Computed values

PBEsol on rescaled r²SCAN geometries gives a free-standing 1.19 nm thick (111) film of ZrN in Fm-3m (9 atomic layers, both faces Zr-terminated) a largest atomic magnetic moment of 0.30 μB, a lowest atomic magnetic moment (negative if opposed to the largest) of -0.03 μB and a net sum of the atomic magnetic moments (per 9-atom cell) of 0.58 μB.

DFT-PBEsol gives wurtzite Al₀.₇₅Sc₀.₂₅N with 8.33% Zn on the cation sublattice and 8.33% O on the anion sublattice (zero stress, single Al₃₂Sc₁₂Zn₄N₄₄O₄ SQS, monodomain state) (remark: not checked against measurements) a piezoelectric constant e33 of 2.44 C/m², a piezoelectric constant e31 of -0.73 C/m², a piezoelectric constant e15 of -0.29 C/m² and a piezoelectric constant e31,f of a clamped film of -2.17 C/m².

LC-ωPBE-D3(BJ)/SMD//B3LYP-D4 with no outer waters and a literature proton hydration energy gives the ionization of [Pd(NH₃)₃(H₂O)]²⁺ in water to H⁺ and the conjugate base [Pd(NH₃)₃(OH)]⁺ (remark: the same calculation in ωB97M-V/SMD missed its lab check; the method's mean absolute error on like measurements is 4.1 log units) a pKa at 25 °C of 7.5.

r²SCAN on HSE06 geometries predicts that a substitutional titanium impurity in diamond (carbon) (charge -1, spin 1/2, about D2d symmetry, nucleus: Ti with 12 C at 1.85 to 2.58 Å, part of the defect and with the most spin) (remark: transition-metal guests' couplings missed their lab check; much of the isotropic part may be the PAW potential's error; the orbital term is left out, and may be large; in a test radical the isotropic part was over 25% off the all-electron value) has an isotropic ⁴⁷Ti hyperfine coupling a of 12.3 MHz.

r²SCAN+SOC + Boltzmann transport with a constant mean free path gives stumpflite (PtSb) (r2SCAN-relaxed structure) (remark: not checked against measurements) a transverse orbital magnetoresistance Δρ/ρ (averaged over three axes, with field times mean free path at 100 T nm) of 1.6 %, a transverse orbital magnetoresistance Δρ/ρ (averaged over three axes, with field times mean free path at 1000 T nm) of 48 %, a longitudinal orbital magnetoresistance Δρ/ρ (averaged over three axes, with field times mean free path at 100 T nm) of 0.44 % and a longitudinal orbital magnetoresistance Δρ/ρ (averaged over three axes, with field times mean free path at 1000 T nm) of 10 %.

DFT-r2SCAN gives an O atom (bonded to 4 In at 2.18 to 2.36 Å) in a-InGaZnO (In:Ga:Zn = 10:1:1) (quenched sample no. 2, free of defects) (remark: such values missed their lab check; a learned potential made the glass) a quadrupole coupling C_Q of ¹⁷O of -2.40 MHz and a field-gradient asymmetry η of 0.81.

DFT-PBEsol gives a (001) superlattice of rutile TiO2 and ZrO2 (7 and 1 cation planes in turn, stress-free, space group Pmna, the ideal rutile cell's axes a ≤ b) (remark: the same calculation in PBEsol on the r2SCAN+rVV10 structure missed its lab check) an optical permittivity along a of 6.72, an optical permittivity along b of 6.72 and an optical permittivity along c of 8.04.

RPBE predicts that an isolated Cu adatom on Ir(111) covered with 0.25 ML of O (remark: not checked against measurements; the added element's arrangement is assumed) has a hopping diffusion barrier in the easiest direction of 0.354 eV.

PBEsol + a wind-force scattering model predicts that the hop of a single Mn impurity into an adjacent Ta vacancy in tantalum (Ta) in Im-3m (jump vector (0.5, 0.5, 0.5) in fractional coordinates, jump length 2.86 Å) (remark: the same calculation in r2SCAN missed its lab check; its sign is often wrong in transition metals) has an electron-wind coefficient K, the wind's effective charge times the resistivity (negative if pushed along the electron flow) (current along the jump) of 59 μΩ cm.

DFT (LDA) gives Al₀.₇₅Sc₀.₂₅N with 8.33% cation-site Ga doping in the layered-hexagonal (h-BN-type) phase, layers held planar (epitaxially strained to the (0001) plane of the wurtzite phase at +2% biaxial strain, single Al₃₂Sc₁₂Ga₄N₄₈ SQS) (remark: not checked against measurements) a lattice constant a of 3.268 Å and a lattice constant c of 4.357 Å.

RPBE-D3//r²SCAN+rVV10 predicts that tBuNH2 adsorbed on amorphous Al2O3 with 7.2 OH per nm² (not dissociated, surface concentration 0.90E14 cm-2) (remark: not checked against measurements; one small patch, and a learned potential made the glass; the surface is metastable, as it has a lower form) has an adsorption energy (negative if bound) of -1.38 eV.

r²SCAN-D4//ωB97X-D3(BJ) gives gaseous SnH2F (name: fluorodihydridotin) (remark: not checked against measurements) a vertical ionization energy of 9.10 eV, an adiabatic ionization energy of 8.17 eV, a vertical electron affinity of 1.65 eV, an adiabatic electron affinity of 2.28 eV and an anion vertical detachment energy of 2.66 eV.

r²SCAN+rVV10 gives single Ni atom on free-standing ML 1H-MoS₂ with one empty S column (at its adsorption site) (remark: this method missed its lab check) a distance from the sheet's mid-plane of 1.78 Å.

DFT (LDA) gives wurtzite AlN with In on 8.33% of the cation sites, with the dopants filling whole columns along c (stress-free, Al44In4N48 cell) (remark: not checked against measurements) a lattice constant a of 3.120 Å and a lattice constant c of 5.007 Å.

binary-encounter-Bethe (BEB) theory on Hartree-Fock orbitals with an ωB97M-V threshold gives gaseous WO2F2 (name: difluorodioxotungsten) (remark: not checked against measurements; Hartree-Fock's electronic state may differ from DFT's) a total electron-impact ionization cross section at 15 eV of 0.158 Å², a total electron-impact ionization cross section at 20 eV of 1.04 Å², a total electron-impact ionization cross section at 30 eV of 3.42 Å², a total electron-impact ionization cross section at 50 eV of 5.99 Å², a total electron-impact ionization cross section at 70 eV of 7.08 Å² and a total electron-impact ionization cross section at 100 eV of 7.60 Å².

CCSD(T)//ωB97X-D3(BJ) predicts that the gas-phase dissociative electron attachment e⁻ + PhOMe → Ph + OCH3⁻ (parent molecule: anisole) (remark: not checked against measurements) has a thermochemical threshold energy at 0 K of 2.79 eV.

PBE0-D3(BJ)//ωB97X-D3(BJ) gives Cl⁺ fragment ion production via e⁻ + YCl₃(AsH₃) → YCl₂(AsH₃) + Cl⁺ + 2e⁻ in the gas phase (remark: not checked against measurements) a thermochemical threshold energy at 0 K of 18.61 eV.

DFT-PBEsol predicts that a substitutional gallium impurity in rhodium metal (Rh) (remark: this method missed its lab check) has a relaxation volume of 0.3 Å³, a slope of the formation energy with tensile biaxial strain in the (111) plane of -9 meV/% and a slope of the formation energy with tensile strain under uniaxial stress along [100] of -2 meV/%.

PBE0-D3(BJ) gives the gas-phase reaction Ga(OtBu)3 + H2O → Ga(OH)(OtBu)2 + tBuOH (remark: not checked against measurements) a reaction enthalpy at 298 K of 4.6 kJ/mol and a reaction entropy at 298 K and 1 bar of 46 J/(mol K).

rev-vdW-DF2 gives the reaction SiH4* + Cl* → SiH3* + HCl* on Si-terminated IrSi(011) (axes b < a < c) (remark: this method missed its lab check) an activation barrier from the separately adsorbed reactants of 1.27 eV.

scalar-relativistic r²SCAN gives an isolated neutral Li–Fe atom pair (lowest state found, a positive value means Fe is the positive end of the dipole) a dipole moment (0.07 Å apart) of 1.20 D, a dipole moment (0.1 Å apart) of 1.25 D, a dipole moment (0.125 Å apart) of 1.74 D, a dipole moment (0.15 Å apart) of 1.78 D, a dipole moment (0.2 Å apart) of 1.79 D and a dipole moment (0.25 Å apart) of 1.83 D.

CCSD(T)//ωB97X-D3(BJ) predicts that dissociative electron capture by gaseous SnH(NH₂)₃ to give Sn(NH₂)₃⁻ and atomic hydrogen (remark: not checked against measurements) has a thermochemical threshold energy at 0 K of 0.95 eV.

r²SCAN+rVV10 predicts that oxygen substituting for selenium in cristobalite-like germanium diselenide in I-42d has a distance from the O atom to its nearest neighbour, Ge (charge 0) of 1.81 Å, a displacement of the O atom from the lattice site (charge 0) of 0.74 Å, a distance from the O atom to its nearest neighbour, Ge (charge -2) of 1.81 Å and a displacement of the O atom from the lattice site (charge -2) of 0.72 Å.

r²SCAN+rVV10 on rev-vdW-DF2 geometries predicts that single Ir atom on freestanding pristine monolayer TaS₂ in the 1H phase (remark: not checked against measurements; a trap on the path costs more to leave; noisy, as this method makes the sheet falsely magnetic) has a barrier to pass through the sheet from where it lands of 2.44 eV.